{"compound": "zinc-blende InP", "space_group": "F-43m", "system": "vacancy of P next to interstitial H, charge +2, C3v symmetry", "method": "DFT-r2SCAN", "bond length H-In (at the defect, 64-site cell, one k-point) [Å]": 1.823, "net spin moment [μB]": 0}